With r²SCAN, we obtain for the (100) surface of Ag2PO3F (C2/c) (ending in O (out of OF) over P, O, F (out of OF) and Ag) a direction-averaged surface stress (tensile positive) of -0.3 N/m.
With r2SCAN+rVV10, we obtain for the (10-10) surface of Ga1 Ge1 Sb1 (P-3m1) (top layer half a plane of Ga, then GeSb) a direction-averaged surface stress (tensile positive) of 1.6 N/m.